Calculations on a substitutional Au dopant in diamond (carbon) (charge +1, spin 1, about C3v symmetry, nucleus: C with 4 C at 1.51 to 1.56 Å and 1 Au at 2.52 Å, 2.52 Å from the atom with the most spin, mean of 3 alike) with PBEsol on HSE06 geometries yield an isotropic ¹³C hyperfine coupling constant of -4.84 MHz, a ¹³C anisotropic hyperfine parameter b (A∥ = a + 2b) of 0.53 MHz and an integrated spin magnetization in the atom's Voronoi volume of 0.002 electrons. With r²SCAN on r²SCAN+rVV10 geometries, we obtain for a Hf atom (in C11H24HfN3; bonded to 3 N and 5 C, and to O of the surface) of reacted HfCp(NMe2)3 (turned into C11H24HfN3 (with H from the slab, on O)) on β-Si<sub>3</sub>N<sub>4</sub>(0001) surface with 6.0 OH and 6.0 NH groups per nm² (at a coverage of 0.67/nm²) (remark: the surface is metastable, as it has a lower form; other products may be lower) a ground-state partial charge on Hf from Bader analysis of 2.37 e, a Bader charge on Hf in the core-hole state, including the charge of the hole of 2.34 e and a screening electrons gained by the adsorbate with the core hole (Bader count, which overstates charge transfer) of 0.14. With rev-vdW-DF2, we obtain for an ordered monolayer of the thiol C10H5F17S (R-SH → RS* + ½ H2, R = 1H,1H,2H,2H-perfluorodecyl) on bare (110)-oriented NiAl surface (grafting density 2.89 molecules/nm², 1 per simulation cell) (remark: this kind of calculation missed its lab check; such tilts were far too large) a chain tilt θ<sub>t</sub> away from the perpendicular to the surface of 47 degrees. Calculations on nitrogen-substituted ZrO<sub>2</sub> in the antipolar orthorhombic Pbca structure (3.12% of anion sites substituted, compensating vacancies on 1.56% of oxygen sites) (Zr<sub>32</sub>O<sub>61</sub>N<sub>2</sub> supercell in its lowest-energy orientation, clamped to the +2% biaxially strained (001) plane of the polar phase) with LDA (remark: not checked against measurements) yield a shortest lattice parameter of the pseudocubic cell of 4.917 angstrom, a b<sub>pc</sub> (a<sub>pc</sub> ≤ b<sub>pc</sub> ≤ c<sub>pc</sub>) of 5.120 angstrom and a long-axis lattice parameter of the pseudocubic cell of 5.312 angstrom. Calculations on Mg on Si's site next to a vacancy of O in α-quartz SiO2 [P3221] (net spin 0 μB at charge 0 and 1 μB at charge -1, in a metastable form at charge -1) with DD-r²SCAN (remark: such values missed their lab check) yield a reorganisation energy λ for q = 0, starting at the q = -1 equilibrium geometry of 3.15 eV. Calculations on a B atom occupying a C lattice site adjacent to a vanadium atom occupying a Si lattice site in 4H-silicon carbide (4H polytype, charge 0, on the C site with 4 Si at 1.89 Å and the Si site with 4 C at 1.88 to 1.89 Å, atom: V with 1 B at 1.94 Å and 3 C at 1.94 Å, part of the defect) with HSE06 ΔSCF on r²SCAN geometries (remark: such values missed their lab check, which had only other elements) yield a V 2p CLS vs. substitutional vanadium (V) on the Si site in charge state +1 of -1.25 eV. Calculations on an O atom (bonded to C and Hf, and to Ru of the surface) of intact adsorbed Hf(MeCp)2Me(OMe) on Ru(0001) with a quarter monolayer of atomic oxygen adsorbed at hcp hollows in a (2×2) arrangement (at a coverage of 0.57/nm²) with RPBE ΔSCF on r²SCAN+rVV10 geometries (remark: not checked against measurements; at best metastable, as a reacted form is lower) yield a core-level O 1s binding-energy shift (relative to O bonded to C and Hf in gaseous Hf(MeCp)2Me(OMe), after adding the adsorbate-free surface's work function) of -0.64 eV. Calculations on Bi migration by the vacancy mechanism in IrAl [Pm-3m] (on Ir's site, paired with a vacancy of Ir) with r2SCAN yield a Q<sub>B</sub>(Bi, TS) from Bader charge analysis of -0.13 e, a transition-state bismuth magnetic moment of 0 μB, a relaxation volume at the saddle point of 19.7 Å3, a minimum Bi-Al distance at the transition state of 2.72 angstrom and a minimum Bi-Ir distance at the transition state of 2.74 angstrom. Calculations on a Li atom occupying a Zn lattice site adjacent to an O vacancy in wurtzite zinc(II) oxide (charge 0, spin 1/2, about Cs symmetry, nucleus: Zn with 3 O at 1.94 to 1.95 Å, with the most spin, mean of 2 alike) with HSE06 (remark: this charge is never the stable one) yield a ⁶⁷Zn electric quadrupole coupling e²qQ/h of 36.7 MHz, a quadrupolar asymmetry parameter η<sub>Q</sub> of 0.08, an integrated spin magnetization in the atom's Voronoi volume of 0.201 electrons, a site-projected net spin of s character (PAW sphere) of 0.029 electrons, a PAW-sphere p spin population of the atom of 0.034 electrons and a d-orbital spin population in the atom's PAW sphere of 0.006 electrons. With r²SCAN on HSE06 geometries, we obtain for a W atom occupying a Hf lattice site adjacent to an O vacancy in monoclinic hafnium dioxide [P2<sub>1</sub>/c] (charge -2, spin 1, on the O site with 3 Hf at a mean 2.08 Å, about C1 symmetry, nucleus: O with 2 Hf at 2.03 to 2.14 Å and 1 W at 2.06 Å, 2.06 Å from the atom with the most spin) (remark: the ground state is unsure) an oxygen-17 quadrupole coupling constant (QCC) of -2.07 MHz and an integrated spin magnetization in the atom's Voronoi volume of 0.123 electrons. Calculations on a surface O atom (bonded to 2 H and Al; accepting an H bond from O, donating an H bond to S; 0.1 Å above the adsorbate-free surface's top heavy atom) beside reacted EtSH (split into C2H5S (on Al) and H (on O)) on hydroxylated (1-102)-oriented α-Al<sub>2</sub>O<sub>3</sub> slab with 4.1 singly coordinated and 4.1 bridging OH groups per nm² (at a coverage of 0.82/nm²) with r²SCAN ΔSCF on r²SCAN+rVV10 geometries (remark: its lab check passed, but had no case like this; other products may be lower) yield an E<sub>B</sub>(O 1s) (adsorbate-free surface E<sub>vac</sub> = 0, calibrated to one experimental line) of 538.68 eV, a XPS chemical shift of O 1s from the substrate component of 2.86 eV, an initial-state term of ΔE<sub>B</sub>(O 1s) relative to the substrate line of 2.09 eV and a relaxation contribution to the O 1s chemical shift with respect to the substrate peak of 0.77 eV. Calculations on a Ba atom occupying a Sn lattice site in ordered inverse spinel zinc orthostannate [P4<sub>1</sub>22] with HSE06 (remark: the host's gap may be too narrow) yield an E(−1/+1) - E<sub>VBM</sub> of 1.31 eV, an E<sub>CBM</sub> - E(−1/+1) of 2.00 eV, an E(−2/−1) - E<sub>VBM</sub> of 1.70 eV and an E<sub>CBM</sub> - E(−2/−1) of 1.61 eV. Calculations on polar orthorhombic (Pca21) ZrO2 with Ge on 3.12% of the cation sites and Ce on 3.12% of the cation sites (stress-free, one quasi-random Zr30GeCeO64 cell) with HSE06 yield a tr(ε^S)/3 (static, relative) of 26.0, a clamped static relative permittivity along a (long axis) of 21.2, a static dielectric constant along b at fixed strain of 28.1 and a clamped static relative permittivity along the polar axis c of 28.6. Calculations on an In atom (with a share of the trapped electrons; neighbours O at 2.10, 2.20, 2.24 and 2.26 Å; nearest metal In at 2.75 Å; 2.78 Å from the defect) at an O vacancy holding one H (charge -1; as H on metal; the missing O was bonded to 4 In; nearest metals In at 2.0 Å, In at 2.4 Å, Zn at 2.6 Å, In at 2.8 Å and In at 2.8 Å) in amorphous 10:1:1 indium-gallium-zinc oxide with r²SCAN ΔSCF (remark: not checked against measurements; a learned potential made the glass; it may ionize in a larger cell; metals trap two of the electrons, and in HSE06 such forms are almost never as stable as charge +1; includes a lasting rearrangement of the glass; without the cell's charged background, about 0.2 eV higher per unit of positive charge) yield an In 3d binding energy relative to the average for indium in the defect-free film of -0.16 eV. With r²SCAN+rVV10//rev-vdW-DF2, we obtain for the elementary step MoOCl<sub>4</sub>* → MoOCl<sub>3</sub>* + Cl* on the Si termination of Mo<sub>3</sub>Si(110) at 14.8 nm⁻² O precoverage (1.35 nm² surface supercell) (remark: the same calculation in rev-vdW-DF2 missed its lab check on clean surfaces' barriers; the surface itself rearranges; an adsorbed state may be short-lived; only a state on top of the layer, and a chemisorbed one may have been missed; it may split as it lands; the layer has a lower arrangement that the search missed; the layer rearranges into a higher form than its reference, and a lower one may exist) a reaction barrier measured from the adsorbed reactant of 0.01 eV. Calculations on a Ga atom (bonded to 5 O at 1.87 to 1.98 Å) in amorphous Ga-Zn-O with Ga:Zn = 5:1 (quenched structure 7, no defects) with r²SCAN with semicore states (remark: such values missed their lab check; a learned potential made the glass) yield a ⁷¹Ga quadrupolar coupling constant C_Q of 15.1 MHz.